{"compound": "B at the coincidence interface of Cu(111) with N-terminated WC-type TaN(0001)", "system": "one solute atom per 0.66 nm², matched at 4:3 surface cells, rotated by 30°, TaN strained by -0.6% and -0.6%", "method": "RPBE", "remark": "not checked against measurements; an idealized interface, with no sites tried inside the TaN", "E_seg at the most stable segregation site, relative to an interstitial site in bulk Cu (negative if bound) [eV]": -1.35}